First-principles data

Pd2Si (palladium silicide) (space group P-62m, hexagonal), W diffusion via vacancies, on Pd's site, paired with a vacancy of Pd by DFT-r2SCAN (remark: not checked against measurements) => solute–vacancy binding energy (positive = attractive) 0.15 eV
ZrN (space group Fm-3m), Pd migration by the vacancy mechanism, on N's site, paired with a vacancy of N by PBEsol on r2SCAN geometries (remark: not checked against measurements) => solute–vacancy binding energy (positive = attractive) 0.04 eV
HfB2 (space group P6/mmm), Li migration by the vacancy mechanism, on Hf's site, paired with a vacancy of Hf by RPBE on r2SCAN geometries (remark: not checked against measurements; may not be converged with the cell's size) => solute–vacancy binding energy (positive = attractive) -0.50 eV
Al3Ru2 (space group I4/mmm, tetragonal), Ir diffusion via vacancies, on Al's site, paired with a vacancy of Al by RPBE on r2SCAN geometries (remark: not checked against measurements; the host rearranges differently round the pair and the lone vacancy; in the lowest pair an atom of Ru has filled the Al vacancy and left its own site empty) => solute–vacancy binding energy (positive = attractive) 0.75 eV